formula & space group & theory & formation energy from the elements [eV/atom] \\
\hline
cubic Mg$_{2}$RuH$_{6}$ & Fm$\bar{3}$m & DFT-PBEsol & -0.42 \\